RPBE run on epitaxial Ag film lattice-matched in plane to bare cubic TaN(100) (remark: the same calculation in r2SCAN+rVV10 missed its lab check on wetting; a layer relaxed to another structure in this method; includes a change of the substrate itself; a soft, vacancy-free slab, unlike the real crystal) finished: layer 3 addition energy per atom, relative to the equilibrium bulk metal = -0.03 eV